First-principles data

Task: estimate the MS-PBEl result for tetragonal Co₆Ti₄ScLu (I4/mmm, No. 139) (remark: doubtful: it includes the strain energy of another functional's geometry).
Answer: excess enthalpy over a mechanical mixture of P4/mmm ScTi₂Co₃ and P4/mmm LuTi₂Co₃ -58.98 meV per atom